Simulation summary

At the HISS level, V_O defect in the interface region of a-SiO₂ on a-InGaZnO₄, interface model 2 (within non-crystalline SiO₂, 1.7 Å from interface no. 1) (remark: one site in one model; a metastable level in HSE06; a nearby site is lower; a lower state of another sort isn't counted; includes a wider rearrangement of the stack; the same calculation in HSE06 missed its lab check) shows a Fermi level above the amorphous InGaZnO₄ VBM at which charge states +2 and +1 have equal formation energy of 3.00 eV.
According to HSE06 hybrid DFT, N_O-H complex near the a-Al₂O₃/a-InGaZnO₄ interface (within non-crystalline InGaZnO₄, 6.6 Å from interface no. 2) (remark: one site in one model; a metastable level; the glass itself may hold the carrier; the passivant doesn't stay bonded at the defect; includes a wider rearrangement of the stack; an unsure charge correction; this method missed its lab check) has a Fermi level above the amorphous InGaZnO₄ VBM at which charge states +4 and +3 have equal formation energy of 2.42 eV.